Simulation summary

With HSE06 on r2SCAN geometries, we obtain for 4H-SiC (P63mc) with Tl on 2.78% of the C sites (1.3×10²¹ cm⁻³) (periodic array of neutral dopants, site beside 4 Si (hexagonal), at the undoped r2SCAN lattice, site symmetry 3m, no spin-orbit coupling) (remark: not checked against measurements; another form is close in energy, and other methods may prefer it) a calculated mean energy of the lowest minority-channel dopant-induced gap band relative to the valence-band maximum of 1.43 eV, a calculated E_min(IB, minority spin) − E_VBM for the lowest in-gap impurity band of 1.28 eV, a calculated upper edge of the lowest minority-spin in-gap impurity band above the VBM of 1.46 eV, an occupancy of the lowest minority-spin impurity band in the band gap of 100 %, a share on Tl of the lowest minority-spin impurity band in the gap of 31 % and a percentage of the lowest-energy minority-spin dopant-induced gap band residing on atoms next to thallium of 26 %.
Calculations on rhombohedral InGaZnO4 (R3m) with Se substituting for 11.1% of the Ga (1.4×10²¹ dopants per cm³) (Ga and Zn ordered into separate layers, periodic C_1h impurity centers in the neutral charge state, lattice vectors from r2SCAN before doping, SOC off) with TASK on r2SCAN geometries (remark: not checked against measurements; another form is close in energy, and other methods may prefer it) yield a calculated mean energy of the lowest minority-channel dopant-induced gap band relative to the valence-band maximum of 0.16 eV, a calculated E_min(IB, minority spin) − E_VBM for the lowest in-gap impurity band of 0.03 eV, a calculated upper edge of the lowest minority-spin in-gap impurity band above the VBM of 0.20 eV, an occupancy of the lowest minority-spin impurity band in the band gap of 100 %, a share on Se of the lowest minority-spin impurity band in the gap of 15 % and a percentage of the lowest-energy minority-spin dopant-induced gap band residing on atoms next to selenium of 54 %.